Computed values

[PBEsol on HSE06 geometries] 4H-silicon carbide, fluorine substituting for carbon paired with vanadium substituting for silicon, 4H polytype, charge -1, spin 3/2, on the hexagonal site of Si and the quasi-cubic site of C, about Cs symmetry, nucleus: Si with 3 C at 1.86 to 1.93 Å, 2.77 Å from the atom with the most spin, mean of 2 alike (remark: the isotropic part lacks core polarization): Fermi-contact hyperfine coupling a for silicon-29 = -33.5 MHz, anisotropic ²⁹Si hyperfine constant b (A∥ = a + 2b) = -5.52 MHz
[r²SCAN] NbAl₃ (niobium trialuminide) (space group I4/mmm), diffusion of interstitial phosphorus, highest-energy transition state of 3D migration, P with 4 Al and 2 Nb neighbors, host Al off-site (remark: rough, from a coarse k-mesh): defect relaxation volume = 21.3 Å3
[LDA + Kubo-Greenwood on PBEsol geometries] Ni3Al (space group Pm-3m), antisite disorder, long-range order parameter 0.49, where 1 is ordered and 0 random, begun with parallel moments, atoms at rest, averaged over directions, two spin channels in parallel (remark: not checked against measurements; spin mixing could raise it; spin-orbit coupling, which is left out, would probably raise it; any ferromagnetism of this host is weak, and may not be real): ρ_res = 65.1 micro-ohm cm
[r²SCAN] amorphous ternary oxide containing indium and gallium in a mole ratio of 1 to 2, O atom (bonded to 3 Ga; 3.79 Å from the defect) at an O vacancy holding one H (charge -1; as H on metal; the missing O was bonded to 1 In and 2 Ga; nearest metals Ga at 1.6 Å, In at 1.7 Å, Ga at 2.1 Å, Ga at 3.2 Å and Ga at 3.8 Å) (remark: such values missed their lab check; a learned potential made the glass; metals trap two of the electrons, and in HSE06 such forms are almost never as stable as charge +1): ¹⁷O quadrupole coupling C_Q (eQV_zz/h) = 6.60 MHz, η (EFG) = 0.25
[r²SCAN-D4//ωB97X-D3(BJ)] SiH₂Cl₂···GeH₂ reactant complex on the gas-phase insertion pathway to GeH₃SiHCl₂, singlet state (remark: not checked against measurements): ΔH_298 with respect to the isolated reactants = -42.5 kJ mol⁻¹
[G0W0@r²SCAN + r²SCAN relaxation energies] alpha-quartz GeO2 (space group P3121), Li on Ge's site (remark: the host's gap may be too narrow; the carriers probably lie mostly on the host's atoms; not converged with the cell's size; not checked against measurements): (2+/+) charge transition level above the VBM = 2.12 eV, (0/-) charge transition level above the VBM = 3.36 eV
[DD-PBE0 on HSE06 geometries] α-Al2O3 (space group R-3c), Ru on Al's site, charge +1, spin 1, about C1 symmetry, nucleus: O with 3 Al at 1.86 to 2.02 Å and 1 Ru at 1.95 Å, 1.95 Å from the atom with the most spin (remark: the sign means little, as η is near 1): e²qQ/h for ¹⁷O = 3.86 MHz
[r²SCAN on HSE06 geometries] GaN (gallium nitride), lithium substituting for gallium paired with a nitrogen vacancy, charge 0, spin 1/2, about Cs symmetry, nucleus: Li with 3 N at 1.95 to 1.96 Å, part of the defect, 3.51 Å from the atom with the most spin (remark: this charge is never the stable one): ⁷Li Fermi contact coupling A_iso = -3.39 MHz, dipolar HFCC A_dip of ⁷Li (A∥ = A_iso + 2A_dip) = 1.08 MHz, ⁷Li quadrupolar coupling constant CQ = -0.44 MHz, N↑ − N↓ in the atom's Voronoi cell = 0.049 electrons
[r²SCAN ΔSCF on r²SCAN+rVV10 geometries] monoclinic HfO₂(001) after fluorination, with 7.6 F atoms/nm² in bridge sites, surface Hf atom (bonded to 4 O and 2 F, and to N of the adsorbate; 1.1 Å below the adsorbate-free surface's top heavy atom) beside intact adsorbed NF3, adsorbed at an areal density of 0.95/nm² (remark: its lab check passed, but had no case like this; one of several forms of this termination; the surface is metastable, as it has a lower form; its calibration, in a metal, may not carry over; at best metastable, as a reacted form is lower; less sure for a transition metal in a compound): Hf 4f7/2 binding energy (referenced to the vacuum level of the adsorbate-free surface, calibrated to one measured line) = 22.71 eV
[PBEsol ΔSCF on r²SCAN+rVV10 geometries] bare AlN(101̄0) surface, C atom (bonded to 3 H and C; one of 3 alike) of intact adsorbed GaEt3, adsorbed at an areal density of 1.08/nm² (remark: its lab check passed, but had no case like this; at best metastable, as a reacted form is lower): C 1s binding energy (referenced to the vacuum level of the adsorbate-free surface, calibrated to one measured line) = 290.10 eV
[GGA-PBEsol] tetragonal P42/nmc Hf₀.₅Zr₀.₅O₂ co-doped with Sc on 3.12% of cation sites and F on 1.56% of anion sites, zero external stress, random alloy modelled by one Zr₁₆Hf₁₅ScO₆₃F SQS (remark: the same calculation in r2SCAN+rVV10 missed its lab check; functionals disagree widely): one third of the trace of the static dielectric tensor at fixed strain = 68.8, lowest eigenvalue of the clamped static dielectric tensor = 19.0, intermediate principal component of the static permittivity tensor (clamped) = 84.9, largest principal static relative permittivity ε^S = 102.5
[r²SCAN] W at the Σ5 (001) twist grain boundary in fcc Rh, substituting for Rh, 2.77 solute atoms per nm² (remark: the solute changed the boundary's structure): shortest W–Rh interatomic distance = 2.62 Å, Bader charge of the W solute = 1.20 e, increase in normal expansion over the pure, solute-free grain boundary = 0.02 Å
[HSE06 on r²SCAN geometries] amorphous In-Ga-Zn oxide (In:Ga:Zn = 2:3:1), In atom (neighbours O at 2.11, 2.16, 2.17, 2.17, 2.27 and 2.36 Å; nearest metal In at 3.02 Å; 4.2 Å from the defect) at an O vacancy holding one H (charge 0; as H on metal; the missing O was bonded to 1 In and 2 Ga; nearest metals Ga at 1.7 Å, In at 2.2 Å, Ga at 2.4 Å, Ga at 3.4 Å and Ga at 3.8 Å) (remark: a learned potential made the glass; this form is never the stable one in HSE06): s-channel spin population in the atom's projector augmented-wave sphere = 0.003 electrons, atomic p spin population (PAW sphere) = 0.002 electrons, d spin density integrated over the atom's PAW sphere = 0.001 electrons
[r²SCAN+rVV10] low-density amorphous form of SiO₂, reaction Si-O + NH3 → Si-NH2 + H-O of one molecule with one Si-O bond, one bond chosen as representative, 1.63 Å long, coordination 4 O at the attacked Si and 2 Si at the leaving O, angle at that O 136° (remark: not checked against measurements; the glass is a bond-switching model): initial-state energy (molecule next to the bond) referenced to the free gas and the bare glass = -0.06 eV
[r²SCAN with a full core hole] amorphous ternary oxide containing gallium and zinc in a mole ratio of 2 to 1, O atom (neighbours Ga at 1.78 Å (which has 4 O), Ga at 1.79 Å (4 O)), quenched structure 4, no defects, broadening of 1 eV, energy axis shifted so the ZnO peak matches experiment (remark: not checked against measurements; a learned potential made the glass): peak absorption cross section at the oxygen K edge (1st peak out of 4) = 0.98 Mb, cross section at the 2nd of 4 maxima in the O K-edge NEXAFS = 0.95 Mb, maximum cross-section of the 3rd of 4 peaks in the O K-edge absorption spectrum = 0.43 Mb, cross section at the 4th of 4 maxima in the O K-edge XANES = 0.45 Mb
[r²SCAN] cation-codoped polar orthorhombic HfO₂ containing La (6.25% of cation sites) and V (6.25% of cation sites), zero stress, single Hf₂₈La₂V₂O₆₄ SQS, single domain, axis 1 ∥ long axis, axis 3 ∥ P (fluorite reference) (remark: not checked against measurements; uncertain, as one strain is very soft): piezoelectric coefficient d31 = -7.7 pm/V, piezoelectric coefficient d32 = -1.1 pm/V, piezoelectric coefficient d15 = 21.3 pm/V, piezoelectric coefficient d24 = 12.0 pm/V
[HSE] β-Ga2O3 (space group C2/m), Ca on Ga's site next to a vacancy of O, charge +3, spin 1, on the Ga site with 4 O at a mean 1.84 Å and the O site with 3 Ga at a mean 1.91 Å, about C1 symmetry, nucleus: Ga with 4 O at 1.82 to 1.86 Å, 3.38 Å from the atom with the most spin (remark: the isotropic part lacks core polarization): A_iso(⁶⁹Ga) = -7.35 MHz, ⁶⁹Ga anisotropic hyperfine parameter b (A∥ = a + 2b) = 0.25 MHz
[r²SCAN+rVV10] individual In adatom at the Al(111) B-step with triangular microfacets (remark: this method missed its lab check on barriers): energy barrier for adatom hops across the upper terrace = 0.053 eV, activation energy for adatom hopping along the foot of the step = 0.296 eV, activation energy for hopping down over the step edge, starting at the upper edge = 0.145 eV, Ehrlich–Schwoebel barrier for hopping (step-descent saddle energy minus terrace saddle energy) = 0.144 eV, step-edge exchange barrier for downward transport, referenced to the adatom at the upper edge = 0.192 eV, saddle-point energy for step descent by exchange relative to the terrace-diffusion saddle point = 0.191 eV
[harmonic transition-state theory on r²SCAN+rVV10//rev-vdW-DF2] surface reaction N₂H₄(ads) → 2 NH₂(ads) on Mo(321) with C₆H₆ preadsorbed at a coverage of 1.2 nm⁻², slab cell with a surface area of 1.67 nm² (remark: the same calculation in rev-vdW-DF2 missed its lab check on clean surfaces' barriers; no saddle was found on the path): log10 of the forward rate constant in s⁻¹ at 200 °C = 12.1, log10 of the forward rate constant in s⁻¹ at 300 °C = 12.3, log10 of the forward rate constant in s⁻¹ at 400 °C = 12.5, common logarithm of the rate constant of the back reaction in s⁻¹ per site, at 300 °C and unit coverages = -21.7
[RPBE] threefold-coordinated Si atom bonded to two Si and one O, close to the Al₂O₃/Si(001) interface, 0.6 Å into the Si from interface 1, the upper (001) face of Si against Al2O3, total charge 0, reaction: Si-H → bare Si + H on a nearby anion (remark: one path at one site in one model; the products have a lower arrangement; the same calculation in HSE06 missed its lab check): activation energy of the reverse reaction = 0.24 eV, reaction energy = 1.53 eV
[rev-vdW-DF2] Ru(acac)3 adsorbed on Al-terminated RuAl(100) precovered with 22.3 Ru per nm², 1.61 nm² cell, acac: acetylacetonate (remark: the search may have missed a lower arrangement of the layer): Bader net charge Q_ads = -1.63 e, adsorption-induced work function change = -1.26 eV, maximum harmonic vibrational wavenumber of the adsorbate = 3109 cm⁻¹
[binary-encounter-Bethe (BEB) theory on G0W0 levels//ωB97X-D3(BJ)] gaseous WF5(NH2), name: amidopentafluorotungsten (remark: not checked against measurements): Maxwell-averaged electron ionisation rate coefficient ⟨σv⟩ at Te = 2 eV = 5.3e-17 m³/s, Maxwell-averaged electron ionisation rate coefficient ⟨σv⟩ at Te = 3 eV = 7.4e-16 m³/s, Maxwell-averaged electron ionisation rate coefficient ⟨σv⟩ at Te = 5 eV = 7.5e-15 m³/s, Maxwell-averaged electron ionisation rate coefficient ⟨σv⟩ at Te = 10 eV = 5.6e-14 m³/s
[rev-vdW-DF2 with HSE06 band edges] luzonite Ga₃AlAs₄ (space group P4̄3m), silver substituting for aluminum, chemically ordered alloy, elemental reservoirs (Δμi = 0 for all species) (remark: not checked against measurements): formation energy ΔEf with the Fermi level at the center of the bandgap = 2.48 eV, equilibrium charge state for a mid-gap Fermi level = -1 e
[r²SCAN on r²SCAN+rVV10 geometries] clean Si₀.₅Ge₀.₅(100)-p(2×2) with buckled dimers, C atom (bonded to 3 H and N; one of 8 alike) of intact adsorbed Hf(NMe2)4, adsorbed at an areal density of 0.82/nm² (remark: one random arrangement of the alloy; a bond of the surface opens): Bader effective charge of carbon in the ground state = 0.39 e, Bader charge of C with the core hole (hole charge included) = -0.77 e, increase in the adsorbate's Bader electron population with the core hole (an overestimate of the charge transfer) = 0.28, difference between the highest and lowest initial-state C 1s shifts of like atoms = 0.70 eV